First-principles data

Compound	Case	Theory	Remark	Result
SiCl3I on Si-terminated tetragonal WSi2(112)	-	rev-vdW-DF2	-	change in zero-point vibrational energy (ZPVE) upon adsorption 0.02 eV; net QTAIM charge on the adsorbate -0.04 e; work function shift on adsorption at 1 adsorbate per 1.24 nm² -0.04 eV; highest harmonic vibrational frequency of the adsorbate 575 cm^-1
atomic Br adsorbed on Si-terminated ZrSi2(021) (axes c < a < b)	-	rev-vdW-DF2	-	change in zero-point vibrational energy (ZPVE) upon adsorption 0.02 eV; net QTAIM charge on the adsorbate -0.60 e; work function shift on adsorption at 1 adsorbate per 0.92 nm² -0.12 eV; highest harmonic vibrational frequency of the adsorbate 170 cm^-1
CH2CO adsorbed on Ir(211)	-	rev-vdW-DF2	-	change in zero-point vibrational energy (ZPVE) upon adsorption 0.06 eV; net QTAIM charge on the adsorbate -0.19 e; work function shift on adsorption at 1 adsorbate per 1.09 nm² 0.05 eV; highest harmonic vibrational frequency of the adsorbate 2993 cm^-1
Mo(110) with adsorbed cyclo-C(CCH)CHCHCHCHCH	-	rev-vdW-DF2	-	change in zero-point vibrational energy (ZPVE) upon adsorption -0.1 eV; net QTAIM charge on the adsorbate -1.90 e; work function shift on adsorption at 1 adsorbate per 1.12 nm² -0.71 eV; highest harmonic vibrational frequency of the adsorbate 3074 cm^-1
SiBrCl3 on the silicon-terminated (021) surface of C49-phase TiSi2 (lattice parameters a < c < b)	-	rev-vdW-DF2	-	change in zero-point vibrational energy (ZPVE) upon adsorption 0.02 eV; net QTAIM charge on the adsorbate -0.05 e; work function shift on adsorption at 1 adsorbate per 1.36 nm² -0.05 eV; highest harmonic vibrational frequency of the adsorbate 586 cm^-1
SiI4(ads) on TiSi(210) (Si-term., b < c < a)	-	rev-vdW-DF2	an adsorbate has partly split; some starts fell apart, so it may be short-lived	change in zero-point vibrational energy (ZPVE) upon adsorption -0.02 eV; net QTAIM charge on the adsorbate -1.23 e; work function shift on adsorption at 1 adsorbate per 0.97 nm² 0.19 eV; highest harmonic vibrational frequency of the adsorbate 254 cm^-1
SiHCl3 adsorbed on Si-terminated NbSi2(10-12)	-	rev-vdW-DF2	some starts fell apart, so it may be short-lived	change in zero-point vibrational energy (ZPVE) upon adsorption 0.02 eV; net QTAIM charge on the adsorbate -0.04 e; work function shift on adsorption at 1 adsorbate per 1.53 nm² -0.26 eV; highest harmonic vibrational frequency of the adsorbate 2236 cm^-1
H2O on the (111) surface of rhodium	-	rev-vdW-DF2	-	change in zero-point vibrational energy (ZPVE) upon adsorption 0.07 eV; net QTAIM charge on the adsorbate 0.06 e; work function shift on adsorption at 1 adsorbate per 1.01 nm² -0.51 eV; highest harmonic vibrational frequency of the adsorbate 3628 cm^-1
H2 adsorbate on the Hf/N-terminated HfN(100) facet	-	rev-vdW-DF2	the program warned about an electronic state	change in zero-point vibrational energy (ZPVE) upon adsorption 0.09 eV; net QTAIM charge on the adsorbate -0.04 e; work function shift on adsorption at 1 adsorbate per 1.03 nm² -0.13 eV; highest harmonic vibrational frequency of the adsorbate 3912 cm^-1
TiCpCl3 adsorbed on Al-terminated γ-TiAl(110)	-	rev-vdW-DF2	-	change in zero-point vibrational energy (ZPVE) upon adsorption -0.01 eV; net QTAIM charge on the adsorbate -0.85 e; work function shift on adsorption at 1 adsorbate per 1.37 nm² -0.53 eV; highest harmonic vibrational frequency of the adsorbate 3162 cm^-1
CH2CO on the (10-15) surface of ruthenium	-	rev-vdW-DF2	-	change in zero-point vibrational energy (ZPVE) upon adsorption 0.07 eV; net QTAIM charge on the adsorbate -0.79 e; work function shift on adsorption at 1 adsorbate per 1.35 nm² -0.09 eV; highest harmonic vibrational frequency of the adsorbate 3085 cm^-1
SiBr2(CH3)2 on the (110) surface of tungsten	-	rev-vdW-DF2	-	change in zero-point vibrational energy (ZPVE) upon adsorption 0 eV; net QTAIM charge on the adsorbate -0.03 e; work function shift on adsorption at 1 adsorbate per 1.14 nm² -1.46 eV; highest harmonic vibrational frequency of the adsorbate 3041 cm^-1
adsorbed SiBr3Cl on Si-terminated TaSi2(10-12)	-	rev-vdW-DF2	-	change in zero-point vibrational energy (ZPVE) upon adsorption 0.02 eV; net QTAIM charge on the adsorbate -0.03 e; work function shift on adsorption at 1 adsorbate per 1.53 nm² -0.08 eV; highest harmonic vibrational frequency of the adsorbate 563 cm^-1
adsorbed Al(CH3)Cl2 on Al-terminated θ-CuAl2(001)	-	rev-vdW-DF2	-	change in zero-point vibrational energy (ZPVE) upon adsorption 0.01 eV; work function shift on adsorption at 1 adsorbate per 1.46 nm² 0.22 eV; highest harmonic vibrational frequency of the adsorbate 3012 cm^-1
CH3CH(CH3)NHCCH adsorbed on Co/Si-terminated CoSi(100)	-	rev-vdW-DF2	-	change in zero-point vibrational energy (ZPVE) upon adsorption 0.09 eV; net QTAIM charge on the adsorbate -0.61 e; work function shift on adsorption at 1 adsorbate per 1.17 nm² -1.07 eV; highest harmonic vibrational frequency of the adsorbate 3328 cm^-1
NH3 adsorbate on PtSi(011) with Si termination, indexed with axes b < a < c	-	rev-vdW-DF2	-	change in zero-point vibrational energy (ZPVE) upon adsorption 0.12 eV; net QTAIM charge on the adsorbate 0.03 e; work function shift on adsorption at 1 adsorbate per 1.58 nm² -0.80 eV; highest harmonic vibrational frequency of the adsorbate 3383 cm^-1
HF on Mo/N-terminated β-Mo2N(001)	-	rev-vdW-DF2	-	change in zero-point vibrational energy (ZPVE) upon adsorption 0.01 eV; net QTAIM charge on the adsorbate -0.18 e; work function shift on adsorption at 1 adsorbate per 1.08 nm² 0.14 eV; highest harmonic vibrational frequency of the adsorbate 2769 cm^-1
Co(Me-amd)2 adsorbed on Co(0001)	Me-amd: N,N'-dimethylacetamidinate	rev-vdW-DF2	-	change in zero-point vibrational energy (ZPVE) upon adsorption 0.06 eV; net QTAIM charge on the adsorbate -0.65 e; work function shift on adsorption at 1 adsorbate per 1.33 nm² -1.70 eV; highest harmonic vibrational frequency of the adsorbate 3033 cm^-1
[AlF(N(CH3)2)2] adsorbed on RuAl(100) terminated by a layer of Al atoms	-	rev-vdW-DF2	-	change in zero-point vibrational energy (ZPVE) upon adsorption 0.05 eV; net QTAIM charge on the adsorbate -0.54 e; work function shift on adsorption at 1 adsorbate per 1.07 nm² -0.61 eV; highest harmonic vibrational frequency of the adsorbate 3026 cm^-1
CH2CO on the (111) surface of nickel	-	rev-vdW-DF2	-	change in zero-point vibrational energy (ZPVE) upon adsorption 0.04 eV; net QTAIM charge on the adsorbate -0.56 e; work function shift on adsorption at 1 adsorbate per 0.85 nm² -0.18 eV; highest harmonic vibrational frequency of the adsorbate 3007 cm^-1
adsorbed CH3NH2 on Si-terminated CoSi2(111)	-	rev-vdW-DF2	-	change in zero-point vibrational energy (ZPVE) upon adsorption 0.09 eV; net QTAIM charge on the adsorbate 0.01 e; work function shift on adsorption at 1 adsorbate per 1.12 nm² -1.13 eV; highest harmonic vibrational frequency of the adsorbate 3353 cm^-1
H2O adsorbate on the Al/Ni-terminated NiAl(110) facet	-	rev-vdW-DF2	-	change in zero-point vibrational energy (ZPVE) upon adsorption 0.07 eV; net QTAIM charge on the adsorbate -0.10 e; work function shift on adsorption at 1 adsorbate per 0.94 nm² -0.65 eV; highest harmonic vibrational frequency of the adsorbate 3584 cm^-1
HI adsorbate on the Al/Co-terminated CoAl(110) facet	-	rev-vdW-DF2	-	change in zero-point vibrational energy (ZPVE) upon adsorption 0.03 eV; net QTAIM charge on the adsorbate 0.05 e; work function shift on adsorption at 1 adsorbate per 0.91 nm² -0.58 eV; highest harmonic vibrational frequency of the adsorbate 1908 cm^-1
SiBr2I2(ads) on HfSi(210) (Si-term., b < c < a)	-	rev-vdW-DF2	an adsorbate has partly split; some starts fell apart, so it may be short-lived	change in zero-point vibrational energy (ZPVE) upon adsorption -0.03 eV; net QTAIM charge on the adsorbate -1.50 e; work function shift on adsorption at 1 adsorbate per 1.07 nm² 0.42 eV; highest harmonic vibrational frequency of the adsorbate 257 cm^-1